According to HSE06, C on Si's site next to N on C's site in 4H-SiC in P63mc (4H polytype, charge 0, spin 1/2, on the hexagonal site of C and the quasi-cubic site of Si, about Cs symmetry, nucleus: Si with 4 C at 1.88 to 1.91 Å, 2.66 Å from the atom with the most spin) has an atomic spin population (Voronoi partitioning) of 0.038 electrons, a site-projected net spin of s character (PAW sphere) of 0.006 electrons, a p-orbital spin population in the atom's PAW sphere of 0.009 electrons and an integrated d spin density inside the atomic PAW sphere of 0.007 electrons.